First-principles data

Task: estimate the HSE06 on r²SCAN geometries result for an O vacancy (charge +1; the missing O was bonded to 1 Ga and 2 Zn; nearest metals Ga at 1.6 Å, Zn at 1.9 Å, Ga at 3.0 Å, Zn at 3.2 Å and Ga at 3.7 Å) in amorphous InGaZnO4 of low density (5.53 g/cm³) (remark: not checked against measurements; a learned potential made the glass; this form is never the stable one in HSE06).
Answer: standard deviation of the full EPR spectrum due to In, Ga and H hyperfine splittings 54.4 mT, root-mean-square width of the entire electron spin resonance spectrum arising from indium, gallium and hydrogen hyperfine interactions (neglecting the nucleus that broadens it most) 4.2 mT and unpaired-spin participation ratio relative to the cell size (about 170 atoms) 0.036

Q: What does LAK on r²SCAN geometries give for an O vacancy holding one H (charge 0; with one electron trapped on metals) in a-Ga2O3 (remark: not checked against measurements; a learned potential made the glass; such forms are almost never the stable ones; some sites may ionize in a larger cell)?
A: The SD of the complete ESR hyperfine pattern from In, Ga and H (23-site average) is 113.1 mT, the rms width of the whole ESR spectrum from In, Ga and H hyperfine splittings (smallest of 23 sites) is 40.8 mT, the σ of the entire EPR pattern (In, Ga and H hfs), max of 23 sites is 194.1 mT and the 1σ scatter over 23 sites in the square root of the second central moment of the full ESR spectrum from In, Ga and H hyperfine splittings is 43.4 mT.